Computed values

monoclinic HfO2, Zr(Hf)–S(O) complex, charge -1, spin 1/2, on the O site with 3 Hf at a mean 2.08 Å, about C1 symmetry, nucleus: Hf with 7 O at 2.05 to 2.25 Å, 3.49 Å from the atom with the most spin / PBEsol on HSE06 geometries (remark: hardly checked against measurements for such a metal; the isotropic part lacks core polarization) / isotropic ¹⁷⁷Hf hyperfine coupling a: 4.96 MHz / axial ¹⁷⁷Hf hyperfine coupling b (A∥ = a + 2b): -0.42 MHz